Simulation summary

According to r2SCAN meta-GGA, intergranular diffusion of zinc along the Σ5(210)[001] symmetrical tilt boundary of bcc molybdenum (remark: this method missed its lab check) has a segregation energy from the energetically most favorable site in bulk molybdenum (negative if exothermic) of -0.63 eV.